[rVV10] Pt3Se4TeS [Cm]: volume per atom = 22.2 Å3/atom